Calculated properties

With DD-PBE0+SOC, we obtain for AuH<sub>4</sub>WNS<sub>4</sub> (I-4) a calculated direct gap E<sub>g</sub>,dir of 2.744 eV.

With DFT (LDA), we obtain for SrCaAg<sub>2</sub> (Fm-3m) a heat of formation of -0.26 eV atom⁻¹.

Calculations on TiAs<sub>2</sub>O<sub>6</sub>H<sub>2</sub> (P-3) with r2SCAN+D3(BJ) yield a harmonic average of the effective mass of holes over crystal directions of 1.129 m0, an isotropic shear modulus μ (Hill approximation) of 32.63 GPa, an E<sub>Hill</sub> of 74.78 GPa, an elastic stiffness coefficient c<sub>11</sub> of 113.5 GPa and an elastic stiffness coefficient c<sub>12</sub> of -4.81 GPa.

Calculations on BaCaMg (I4mm) (+2% biaxial strain in the (110) plane) with DFT (r2SCAN) yield a lattice constant a of 4.208 Å, a c of 14.79 Å, a mass density of 2.559 g/cc, a mean distance to the closest neighbouring atom of 3.548 Å, a shortest bond length from Ba to its first coordination sphere of 3.786 Å and a longest center-to-vertex distance in the Ba coordination polyhedron of 4.415 Å.

With DFT (r2SCAN), we obtain for Zr<sub>6</sub>CN<sub>5</sub> (P-31m) an ab-plane electron-phonon resistivity at room temperature of 32.10 μΩ cm, a c-axis ρ<sub>e</sub>-ph at room temperature of 20.72 μΩ cm, an electron-phonon interaction constant lambda of 0.436 and a 300 K electron mean free path of 7.994 nm.

Calculations on Nb<sub>5</sub>Ir (P2/m) with DFT (r2SCAN) yield a lattice constant a of 4.590 Å, a b lattice parameter of 3.277 Å, a c of 7.241 Å, a mass density of 10.55 g/cc, a mean distance to the closest neighbouring atom of 2.788 Å and an average distance between Ir and its 8 nearest neighbours of 2.804 Å.

With SevenNet-l3i5 (machine-learned potential), we obtain for CaLa<sub>2</sub>ZrO<sub>6</sub> (R3) (remark: without LO-TO splitting) a highest-frequency Γ mode without LO–TO splitting of 611 cm⁻¹.

Calculations on CaMnRhP<sub>2</sub> (I-4m2) (+1% axial strain along [100] at fixed cross-section) with hybrid DFT (HSE06) yield a lowest q = 0 optical phonon frequency ν<sub>opt</sub> (minus sign if imaginary) of 176.3 cm⁻¹.

Calculations on InGa<sub>3</sub>PSb<sub>3</sub> (P3m1) (under uniaxial strain of +1% in the [0001] direction) with PET-OMat-S (machine-learned potential) (remark: without LO-TO splitting) yield a highest-frequency Γ mode without LO–TO splitting of 312 cm⁻¹.

Calculations on Sn<sub>2</sub>GeSi<sub>5</sub> (P3m1) (ε<sub>biax</sub> = +1.6% in the (0001) plane) with TPSS yield a DOS within ~0.2 eV of E<sub>F</sub> of 0.070 states/eV per atom, an elastic strain energy of 5.774 meV atom⁻¹ and a mean in-plane stress σ<sub>∥</sub> (positive = tensile) of 2.398 GPa.

Calculations on La<sub>2</sub>Rh<sub>3</sub>Au (R-3m) with MACE-MPA-0 (machine-learned potential) yield a heat of formation of -0.70 eV atom⁻¹.

With DFT (r2SCAN), we obtain for Ru<sub>3</sub>Ir (P-6m2) a heat of formation of -0.03 eV atom⁻¹.

With DFT-PBEsol, we obtain for Rb<sub>2</sub>IBrF<sub>2</sub> (Cmcm) a bulk modulus K of 20 GPa.

With DFT (r2SCAN), we obtain for Cd<sub>4</sub>S<sub>2</sub>SeTe (R3m) an electron band mass of 0.10 m0.

Calculations on Cs<sub>3</sub>Ag<sub>2</sub>Cl (P4/mmm) with DFT-PBEsol yield an elastic stiffness coefficient c<sub>44</sub> of 8.54 GPa, a Poisson's ratio ν<sub>H</sub> in the Hill approximation of 0.239, a speed of sound (longitudinal, polycrystalline) of 2.172 km/s, a transverse wave speed c<sub>T</sub> in a polycrystalline solid of 1.272 km/s and an elastic Debye temperature θ<sub>D</sub> of 125.0 K.

Calculations on SiC (Imm2) (-0.8% biaxial strain in the (100) plane) with DFT (r2SCAN) yield an elastic strain energy of 2.468 meV atom⁻¹ and a mean in-plane stress σ<sub>∥</sub> (positive = tensile) of -4.542 GPa.